Calculated properties

## Sc4InN5 (C2/m)
DFT (PBEsol) results
electron effective mass: 0.41 m₀

## monoclinic Bi2Sb2S3Te2Se (Cm, #8)
PBE+D3(BJ) results
electron effective mass: 0.16 m₀

## triclinic TiSnGeSiO8 (P1, #1)
r2SCAN+D3(BJ)-ATM results
electron effective mass: 0.92 m₀

## orthorhombic Sn2SiGeO8 (Pmmm, #47)
r2SCAN meta-GGA results
electron effective mass: 0.25 m₀

## ScInAl2N4 (Pm)
RPBE results
electron effective mass: 0.26 m₀

## rhombohedral BiSbSeTe2 (R3m, #160)
revPBE+D3 results
remark: doubtful: the gap is so narrow that the bands may be inverted
electron effective mass: 0.13 m₀

## orthorhombic BN (Fmm2, #42), 2D form, 4L
rev-vdW-DF2 results
electron effective mass: 0.42 m₀

## orthorhombic In2Al3Sb5 (Imm2, #44)
r2SCAN meta-GGA results
electron effective mass: 0.07 m₀